Computed values

At the rev-vdW-DF2 level, a (001) film of Ti₃GaAl₂ (approximately 14 Å in thickness, {101}-oriented in the parent tetragonal frame, tin in place of the outermost aluminum) shows a work function of 4.42 eV. At the DFT-LDA level, a sheet of rhombohedral GeBiSbTe₄ [No. 160] (layer number N = 1) shows a calculated band gap of 0.37 eV. As measured, bulk GeBiSbTe4 (trigonal, R-3m) has a band gap of 0.2 eV.